Si, point defect Au_i, charge +1, atom: Au with 6 Si at 2.45 to 2.46 Å, part of the defect by PBEsol ΔSCF on r²SCAN geometries (remark: such values missed their lab check, which had only other elements; the reference defect: the ground state's spin is unsure; one k-point can split like atoms by about 0.3 eV; the frozen core may make Au's shifts too large; less sure, as charge may have moved towards the hole) => ΔEB(Au 4f) relative to Au_Si (q = -1) 1.50 eV
EtOH adsorbed on bare α-quartz SiO2(0001), closed by siloxane bridges, coverage 0.70 per nm², intact by HSE06-D3//r²SCAN+rVV10 (remark: not checked against measurements) => ΔE_ads (negative means binding) -0.31 eV
the gas-phase dissociation WCl3(OH)⁻ → WCl3 + OH⁻ by ωB97M-V//ωB97X-D3(BJ) (remark: not checked against measurements) => reaction energy for dissociation at 0 K 4.58 eV
amorphous 4:1:1 indium-gallium-zinc oxide, H on metal at interstitial H (charge -1) by HSE06 on r²SCAN geometries (remark: such values missed their lab check, which had only other elements; a learned potential made the glass; some sites aren't minima in HSE06; some sites include a lasting rearrangement of the glass; most sites probably have a lower form) => size of the quadrupole coupling C_Q of ²H (mean over the 4 sites where it's bonded to 1 In and 1 Zn) 0.062 MHz
CH3CCH adsorbed on Ir(111) by detailed balance with unit sticking on optB88-vdW//rev-vdW-DF2 (remark: the same calculation in rev-vdW-DF2 missed its lab check on binding energies) => base-10 logarithm of the desorption rate constant in s⁻¹ at 200 °C -12.6, base-10 logarithm of the desorption rate constant in s⁻¹ at 300 °C -7.4, base-10 logarithm of the desorption rate constant in s⁻¹ at 400 °C -3.7
perovskite cell of 8 SrTiO3 units with 4 of its strontium atoms replaced by barium, one quasi-random cell, (001) film at 0% biaxial strain, space group Cc, pseudocubic axes a ≤ b, single domain at 0 K and fixed strain by LDA (remark: the same calculation in r2SCAN+rVV10 missed its lab check; for one orientation of the dopants; seems to include a switch that may be irreversible; the cell is polar, so this may be a frozen ferroelectric's response; omits the quantum motion that keeps real SrTiO3 non-polar) => effective out-of-plane k value over ±1 MV/cm 256, out-of-plane induced polarization at 1 MV/cm (stiffer sense) 10.11 μC/cm2, stored energy density U (E = 1 MV/cm, out of plane, stiffer polarity) 4.13 J/cm³
a-InGaZnO4 (low density, 5.53 g/cc), O atom (neighbours In at 2.09 Å (which has 5 O), In at 2.14 Å (4 O), In at 2.21 Å (5 O), In at 2.21 Å (6 O)), defect-free, melt-quenched sample 7 by HSE06 ΔSCF on r²SCAN geometries (remark: not checked against measurements; a learned potential made the glass) => O 1s core-level binding energy shift relative to the O average in the defect-free film 0.03 eV
Mo(111) with adsorbed CCHO by RPBE//rev-vdW-DF2 (remark: the same calculation in rev-vdW-DF2 missed its lab check) => formation energy relative to CH4(g), H2O(g) and H2(g) 2.09 eV